{"formula": "VSnS₃Te", "sg": "P3m1", "xc": "r2SCAN", "D(E) averaged from about 0.4 eV below to about 0.4 eV above E_F [states/eV per atom]": 0.335, "electron spin polarization in an energy window around E_F [%]": 74.13, "maximum site-projected spin moment [μB]": 1.439}
{"formula": "(101)-oriented alpha-cuprous aluminum tetrabromide surface", "case": "10.0 Å thick film", "xc": "PBEsol", "surface energy σ [J/m²]": 0.08}
{"formula": "Zr₂Ta₃Si₄", "sg": "P2₁/c", "xc": "r2SCAN+SOC", "remark": "doubtful: it includes the strain energy of another functional's geometry", "ΔE_f [eV/atom]": -0.87}
{"formula": "Au₂CuIn₂Sn", "sg": "R3m", "case": "neutral Cu antisite on the Au site (next to 1 Cu, 4 In and 3 Sn), 24 atoms per supercell", "xc": "HISS", "D(E) averaged from about 0.4 eV below to about 0.4 eV above E_F [states/eV per atom]": 0.291}
{"formula": "LaIr₂SnGe", "sg": "Cmme", "xc": "r2SCAN+rVV10", "D(E) averaged from about 0.4 eV below to about 0.4 eV above E_F [states/eV per atom]": 0.537}
{"formula": "InAl₂NAs₂", "sg": "Cm", "xc": "PET-MAD-S 1.6 (machine-learned potential)", "average volume per atom [Å³/atom]": 19.3}
{"formula": "KGeNO", "sg": "Pca21", "case": "(100) surface, 5.7 Å film", "xc": "HSE06", "calculated E_g [eV]": 3.37}
{"formula": "CdB₂GeO₆", "sg": "R3̄", "case": "Zn dopant on a Cd site, 1 out of 4", "xc": "PBEsol", "substitution energy E_sub [eV]": -0.05}
{"formula": "Ti₄SiC₂S", "sg": "P6̄m2", "case": "P dopant on a C site, 1 out of 8", "xc": "SevenNet-l3i5 (machine-learned potential)", "substitution energy E_sub [eV]": 0.29}
{"formula": "YAgHfS₄", "sg": "Imma", "case": "neutral S antisite on the Hf site, 28 atoms per supercell", "xc": "DSH", "calculated largest energy gap near the Fermi level [eV]": 1.490, "calculated gap between the highest occupied and lowest unoccupied levels [eV]": 1.490}
{"formula": "Cs2Te3", "sg": "Cmc21", "case": "(110) surface, 6.9 Å film", "xc": "PBEsol", "surface energy σ [J/m²]": 0.17}
{"formula": "(001)-oriented Ti₃MoC₃ surface", "sg": "Cmcm", "case": "10.7 Å thick film", "xc": "r2SCAN", "surface energy σ [J/m²]": 1.83}
{"formula": "RbK₂I₃", "sg": "P3̄m1", "case": "neutral vacant I site (next to 3 K and 3 Rb), 24 atoms per supercell", "xc": "r2SCAN", "total magnetic moment per cell [μB]": 1, "maximum site-projected spin moment [μB]": 0.028}
{"formula": "beta-bismuth(I) iodide", "sg": "C2/m", "case": "neutral vacant I site (site 1 of 2), 24-atom host supercell, Bi-rich regime", "xc": "r2SCAN+D3(BJ)", "formation energy [eV]": 1.33}
{"formula": "Nb₂Al₃", "sg": "C2/m", "xc": "PBEsol", "D(E) averaged from about 0.2 eV below to about 0.2 eV above E_F [states/eV per atom]": 0.480}
{"formula": "Pd₇Te", "sg": "Fm3̄m", "case": "Pt dopant on a Pd site (next to 10 Pd and 2 Te), 14.3% Pt-doped", "xc": "PBEsol", "D(E) averaged from about 0.4 eV below to about 0.4 eV above E_F [states/eV per atom]": 1.167}